compound, space group, system, method, remark, surface energy σ [J/m2]
orthorhombic HfNb₂Sb(001) surface, "Cmcm, #63", 7.1 Å thick film, r2SCAN+SOC, doubtful: it includes the strain energy of another functional's geometry, 1.92
tetragonal ordered Mg₀.₇₅Zn₀.₂₅O(100) surface, "P4/nmm, #129", 6.0 Å thick film, r²SCAN, -, 2.20
orthorhombic SrPtO₃(110) surface, "Cmcm, #63", 6.1 Å thick film, MACE-MPA-0 (machine-learned potential), -, 1.13
hexagonal Pd₃Cu(0001) surface, "P6₃/mmc, #194", 8.9 Å thick film, PET-MAD-S 1.6 (machine-learned potential), -, 1.56
tetragonal EuRh₂Ge₂(100) surface, "I4/mmm, #139", 6.2 Å thick film, r²SCAN, -, 1.53
orthorhombic Sc₂Te₃(001) surface, "Fddd, #70", 18.2 Å thick film, PET-OMAD-S (machine-learned potential), -, 0.40
ScAl2Si, I-4m2, "(100) surface, 5.8 Å film", r2SCAN+D3(BJ), -, 1.56
YbPtSb, F-43m, "(110) surface, 4.6 Å film", PET-OMat-S (machine-learned potential), -, 1.04
orthorhombic AgSbS(100) surface, "Pnma, #62", 12.3 Å thick film, r²SCAN, -, 0.27
tetragonal Zr₄RuRh(110) surface, "P4/mmm, #123", 4.6 Å thick film, HSE06, doubtful: it includes the strain energy of another functional's geometry, 1.78
monoclinic PtPdTe₂Se₂(010) surface, "Pc, #7", 13.0 Å thick film, r²SCAN, -, 0.28
tetragonal Ta₅W₄Al(110) surface, "P4/mmm, #123", 6.9 Å thick film, PET-OMat-S (machine-learned potential), -, 2.65
tetragonal ScMnPt₂(100) surface, "I4/mmm, #139", 6.1 Å thick film, TM, doubtful: it includes the strain energy of another functional's geometry, 1.97
CaZnP, C2/m, "(100) surface, 9.6 Å film", WC, doubtful: it includes the strain energy of another functional's geometry, 1.04
trigonal Mg₇Pd₂Ag(112̄0) surface, "P3m1, #156", 4.6 Å thick film, r²SCAN, -, 0.80
tetragonal YAuCuSi₂(100) surface, "I4̄m2, #119", 6.1 Å thick film, r²SCAN, -, 1.52
tetragonal Ca₃CuN₂O(110) surface, "P4/mmm, #123", 7.4 Å thick film, PBEsol, -, 0.70
cubic Cu₃Sn(111) surface, "Pm3̄m, #221", 4.4 Å thick film, PBEsol, -, 0.97
tetragonal Ca₄La₂As₃O₂(101) surface, "I4/mmm, #139", 13.3 Å thick film, HSE06, doubtful: it includes the strain energy of another functional's geometry, 0.76
Ag2Cu7, Immm, "(110) surface, 8.4 Å film", r2SCAN+D4, -, 1.63
trigonal Hf₁₀Ga₆N(101̄1) surface, "P3̄1m, #162", 8.7 Å thick film, PBEsol, -, 2.12
trigonal SrCu₂Se₂(112̄0) surface, "P3̄m1, #164", 6.2 Å thick film, WC, doubtful: it includes the strain energy of another functional's geometry, 0.44
rhombohedral Y₃N₂(112̄0) surface, "R3̄m, #166", 5.2 Å thick film, r2SCAN+SOC, doubtful: it includes the strain energy of another functional's geometry, 1.55
tetragonal Na₃TaS₄(100) surface, "I4̄2m, #121", 6.2 Å thick film, PBEsol, -, 0.17
monoclinic V₂W₅(001) surface, "C2/m, #12", 13.7 Å thick film, HSE06, doubtful: it includes the strain energy of another functional's geometry, 4.13
Pt2CuZn, I4/mmm, "(100) surface, 5.9 Å film", r²SCAN, -, 1.91
tetragonal RbCuFCl₂(100) surface, "I4/mcm, #140", 10.9 Å thick film, LDA, doubtful: it includes the strain energy of another functional's geometry, 0.32
GaAl2N3, C2/m, "(100) surface, 12.3 Å film", PBEsol, -, 1.28
tetragonal Y₂PdGe₂(100) surface, "P4/mbm, #127", 13.5 Å thick film, HSE06, doubtful: it includes the strain energy of another functional's geometry, 1.27
Hf3PdNi2Al3, P-62m, "(10-10) surface, 18.0 Å film", HSE06, doubtful: it includes the strain energy of another functional's geometry, 2.35
tetragonal HfTaN(100) surface, "P4/nmm, #129", 4.9 Å thick film, HSE06, doubtful: it includes the strain energy of another functional's geometry, 2.66
hexagonal SrNiCuSi(112̄0) surface, "P6̄m2, #187", 10.1 Å thick film, PBEsol, -, 1.29